DFT-r2SCAN gives tetragonal YInF₆ in P4/mmm (+0.75% biaxial strain in the (110) plane) an average volume per atom of 19 Å³ per atom.